Computed values

Calculations on antiperovskite Nd3InN [Pm-3m] with r²SCAN yield a permittivity at 633 nm (ε1) of 3.5 and a permittivity at 633 nm (ε2) of 33.
With r²SCAN+rVV10 shifted to the HSE06 gap, we obtain for K₂CeBr₄F₂ [C2/m, No. 12] a theoretical onset above band gap of 0.23 eV, an onset of direct absorption at 10 per μm of 2.91 eV, a direct absorption at 589 nm of 0.00 per μm and an efficiency of an ideal solar cell 0.5 μm thick by direct absorption of 12.3 %.
With r²SCAN, we obtain for Ti₂Mo₄Ge₃C₃ [C2/c, No. 15] a formation energy of -0.38 eV/atom.
With r²SCAN+U, we obtain for Bi₇Fe₃Ti₃O₂₁ [Cm, No. 8] a net magnetic moment of 0.00 μB/atom.